First-principles data

1. amorphous In-Ga-Zn oxide (In:Ga:Zn = 10:1:1), O atom (neighbours Ga at 1.89 Å (which has 4 O), In at 2.19 Å (5 O), In at 2.20 Å (5 O), In at 2.51 Å (6 O)), defect-free, quenched sample 5: r2SCAN ΔSCF (remark: not checked against measurements; a learned potential made the glass) O 1s core-level binding energy shift relative to the O average in the defect-free film 0.29 eV
2. bilayer of a-Al2O3 on top of a-InGaZn4O7, O atom (bonded to 1 H at 0.99 Å, 1 Zn at 1.97 Å and 1 In at 2.16 Å; bonded to the added H; 6.3 Å into the amorphous InGaZn4O7 from the interface) at N on O's site with added H (charge +3; spin moment 1 μB; 5.8 Å into the amorphous InGaZn4O7 from the interface) in a stack: HSE06 ΔSCF (remark: atoms' shifts narrowly missed their lab check; one small model of the interface; the mean of any spin-split line; includes a wider rearrangement of the stack; atoms move off their sites) O 1s XPS peak shift toward higher binding energy from the average position inside the amorphous InGaZn4O7 before the defect is introduced 1.85 eV
3. (0001) face of hexagonal-phase La2O3 after hydroxylation, with OH at an areal density of 10.0 nm⁻², O atom (in HO2; bonded to O, and to 3 La of the surface) of the adsorbed product of the step OH* + H2O2 → OOH* + H2O, at a coverage of 0.83/nm²: r2SCAN ΔSCF on r2SCAN+rVV10 geometries (remark: its lab check passed, but had no case like this; one of several forms of this termination; the surface is metastable, as it has a lower form; the substrate's O line converged slowly; the product may have lower forms; a little less sure, as it converged slowly) O 1s binding energy shift relative to the substrate peak 3.12 eV, relaxation contribution to the O 1s chemical shift with respect to the substrate peak 0.97 eV